First-principles data

Q: What does PBE+rVV10L give for a free-standing 2D crystal of InS (two layers, turned 180°, S over S)?
A: The electron affinity is 4.7 eV.

Task: estimate the SCAN result for a free-standing 2D crystal of WTe$_{2}$ (two layers, turned 180°, Te over W).
Answer: electron affinity 3.6 eV

Q: What does DFT-PBEsol give for a free-standing 2D crystal of PbCl$_{2}$ (two layers, turned 180°, Cl over Cl)?
A: The electron affinity is 4.4 eV.

Task: estimate the DFT (LDA) result for a sheet of MoSe2 (two layers, parallel, Se over a hollow) (remark: doubtful).
Answer: electron affinity 4.1 eV

Task: estimate the revPBE+D3(BJ) result for a free-standing 2D crystal of GaSe (two layers, turned 180°, Se over a hollow).
Answer: electron affinity 3.8 eV

Q: What does vdW-DF2 give for a free-standing 2D crystal of ScSbSeTe$_{2}$ (two layers, parallel, Te over Se) (remark: doubtful: the smearing may have much effect on the result)?
A: The electron affinity is 5.7 eV.

Q: What does PBE+D3(BJ) give for a free-standing 2D crystal of Sb$_{2}$Se$_{2}$Te (two layers, parallel, Se over Te)?
A: The electron affinity is 4.6 eV.

Task: estimate the DFT-HSE06 result for a free-standing 2D crystal of Ge$_{2}$SbBiSe$_{5}$ (two layers, parallel, Se over Sb) (remark: doubtful).
Answer: electron affinity 4.6 eV

Q: What does rev-vdW-DF2 give for a free-standing 2D crystal of BN (two layers, turned 180°, N over B)?
A: The electron affinity is 1.6 eV.

Q: What does DFT (LDA) give for a free-standing 2D crystal of Bi$_{2}$SeTe$_{2}$ (two layers, parallel, Te over Bi) (remark: doubtful)?
A: The electron affinity is 5.2 eV.

Task: estimate the rev-vdW-DF2 result for a free-standing 2D crystal of WSe$_{2}$ (two layers, turned 180°, Se over W).
Answer: electron affinity 3.9 eV

Task: estimate the PBE+D3 result for a free-standing 2D crystal of Sb$_{2}$SeTe$_{2}$ (two layers, parallel, Se over a deeper Te) (remark: doubtful).
Answer: electron affinity 3.8 eV

Q: What does rev-vdW-DF2 give for a sheet of Ge2Sb2S5?
A: The electron affinity is 5.1 eV.

Q: What does PBE+D3(BJ) give for a sheet of InGaTe2 (remark: doubtful)?
A: The electron affinity is 4.0 eV.

Task: estimate the MS2 result for a free-standing 2D crystal of GeSb$_{2}$S$_{4}$ (remark: doubtful).
Answer: electron affinity 4.9 eV

Task: estimate the r²SCAN+rVV10 result for a sheet of MoTe2.
Answer: electron affinity 3.8 eV

Q: What does PBE+D3 give for a sheet of Sb2SSeTe (two layers, parallel, Te over Sb) (remark: doubtful)?
A: The electron affinity is 5.5 eV.

Q: What does vdW-DF-C09 give for a free-standing 2D crystal of CrPCl (two layers, turned 180°, P over P) (remark: doubtful)?
A: The electron affinity is 6.3 eV.

Q: What does DFT-HSE06 give for a free-standing 2D crystal of CdCl$_{2}$ (two layers, parallel, Cl over Cl)?
A: The electron affinity is 3.7 eV.

Task: estimate the revPBE+D3 result for a sheet of SnSSe (remark: doubtful).
Answer: electron affinity 5.6 eV

Q: What does r²SCAN+D3(BJ) give for a free-standing 2D crystal of WSTe (two layers, parallel, S over W) (remark: doubtful)?
A: The electron affinity is 3.1 eV.

Q: What does rev-vdW-DF2 give for a free-standing 2D crystal of GeC (two layers, turned 180°, C over Ge)?
A: The electron affinity is 3.3 eV.

Q: What does PBE+D3(BJ) give for a sheet of WSSe (two layers, parallel, Se over W) (remark: doubtful)?
A: The electron affinity is 4.7 eV.

Task: estimate the rev-vdW-DF2 result for a free-standing 2D crystal of GeSb$_{2}$Se$_{4}$ (remark: doubtful).
Answer: electron affinity 5.0 eV

Q: What does revPBE+D3(BJ) give for a free-standing 2D crystal of Sb$_{2}$Se$_{3}$ (two layers, turned 180°, Se over a deeper Se)?
A: The electron affinity is 4.7 eV.

Task: estimate the r²SCAN+D4 result for a free-standing 2D crystal of BiSbTe$_{3}$ (two layers, parallel, Te over Te) (remark: doubtful).
Answer: electron affinity 4.1 eV

Q: What does HSE06@PBE give for a free-standing 2D crystal of GaS (two layers, turned 180°, S over S)?
A: The electron affinity is 3.6 eV.

Task: estimate the DFT-HSE06 result for a sheet of SnS2 (two layers, parallel, S over S).
Answer: electron affinity 5.0 eV

Q: What does LDA+U give for a free-standing 2D crystal of CoO$_{2}$ (two layers, turned 180°, O over Co)?
A: The electron affinity is 7.6 eV.

Q: What does PBE+D3(BJ) give for a sheet of Ga2TeSe (two layers, turned 180°, Se over Ga) (remark: doubtful)?
A: The electron affinity is 3.9 eV.

Q: What does PBE+D3(BJ) give for a free-standing 2D crystal of ordered In$_{0.5}$Ga$_{0.5}$S (two layers, parallel, S over Ga) (remark: doubtful)?
A: The electron affinity is 4.3 eV.

Task: estimate the PBE+D3(BJ) result for a free-standing 2D crystal of Bi$_{2}$Se$_{2}$Te.
Answer: electron affinity 4.7 eV